r2SCAN run on 4H-CSi, B(Si)-C(Si), 4H polytype, charge 0, C1 symmetry, atom: the defect's B, with 3 C as neighbours (remark: further local modes may be missing) finished: ωE (stiffest axis, all other atoms clamped) = 751 cm⁻¹, Einstein-oscillator wavenumber ν̃_E for one atom vibrating along its second-stiffest axis in an otherwise rigid lattice = 740 cm⁻¹, Einstein wavenumber along the softest principal axis (all other atoms fixed) = 542 cm⁻¹